DFT results

a-SiO2 slab with 4.1 surface OH per nm², reaction O-H* + Hf(NMe2)4 → O-Hf(NMe2)3* + HNMe2 (Hf(NMe2)4 = tetrakis(dimethylamido)hafnium) at a full inhibitor layer of trimethoxy(phenyl)silane (bound by SiPh(OMe)3 + H* → SiC8H11O2* + CH4O; 2.1 per nm²), lateral cell area: 1.45 nm² by r2SCAN+rVV10 (remark: one patch of a glass that a learned potential made; the slab has a lower form) → dTS(H–N), reacting atoms 1.45 Å, dTS(Hf–O), reacting atoms 3.29 Å, dTS(O–H), reacting atoms 1.10 Å, dTS(Hf–N), reacting atoms 2.17 Å
amorphous Si3N4 with 4.3 NH2 and 4.3 NH per nm², reaction N-H* + Hf(NMe2)4 → N-Hf(NMe2)3* + HNMe2 (Hf(NMe2)4 = tetrakis(dimethylamido)hafnium) at a full inhibitor layer of butylamine (bound by BuNH2 → C4H11N*; 1.7 per nm²), less one molecule per cell,, 1.16 nm² cell by r2SCAN+rVV10 (remark: one patch of a glass that a learned potential made; the slab has a lower form) → transition-state H···N separation, minimum of 4 reacting pairs 1.02 Å, maximum reacting H-N separation at the transition state among 4 3.04 Å, d_short(Hf-N) of the reacting pairs at the TS 2.34 Å, longer reacting Hf–N bond distance at the saddle point 2.38 Å
a-HfO2 slab with 6.7 surface OH per nm², reaction O-H* + HfCp(NMe2)3 → O-Hf(C5H5)(NMe2)2* + HNMe2 (HfCp(NMe2)3 = (cyclopentadienyl)tris(dimethylamido)hafnium) at a full inhibitor layer of HCOOH (bound by HCOOH + OH* → CHO2* + H2O; 6.7 per nm²), less one molecule per cell,, lateral cell area: 1.19 nm² by r2SCAN+rVV10 (remark: a surface atom is drawn up, over an unknown barrier; one patch of a glass that a learned potential made; other bonds change too) → dTS(H–N), reacting atoms 1.34 Å, dTS(Hf–O), reacting atoms 2.14 Å, dTS(O–H), reacting atoms 1.20 Å, dTS(Hf–N), reacting atoms 2.13 Å
hydroxylated monoclinic ZrO2(-111), with 4.5 bridging OH per nm², reaction [C6H5N]H* + Hf(NMe2)4 → [C6H5N]Hf(NMe2)3* + HNMe2 (Hf(NMe2)4 = tetrakis(dimethylamido)hafnium) at a full inhibitor layer of aniline (bound by aniline + OH* → C6H6N* + H2O; 2.3 per nm²), less one molecule per cell,, 1.33 nm² cell by r2SCAN+rVV10 → d_short(H-N) of the reacting pairs at the TS 1.22 Å, longer reacting H–N bond distance at the saddle point 1.44 Å, d_short(Hf-N) of the reacting pairs at the TS 2.26 Å, longer reacting Hf–N bond distance at the saddle point 2.27 Å